Ir4As4Te3Se (R3) by vdW-DF2 -> ΔH_mix relative to IrAsTe (P213) and IrAsSe (P213) 14.36 meV per atom
Ir2As2TeSe (P21) by AM05 (remark: doubtful: it includes the strain energy of another functional's geometry) -> ΔH_mix relative to IrAsTe (P213) and IrAsSe (P213) 27.00 meV per atom